| compound | symmetry | method | remark | electron mobility at 300 K (in the basal plane) [cm²/(V s)] | electron mobility at 300 K (in the strained plane, on average) [cm²/(V s)] | hole mobility at 300 K (along c) [cm²/(V s)] | hole mobility at 300 K (normal to the strained plane) [cm²/(V s)] |
|---|---|---|---|---|---|---|---|
| GaBP2 | P-4m2 | PBEsol on HSE06 bands + SOC | doubtful | 889.4 | 889.4 | 731.9 | 731.9 |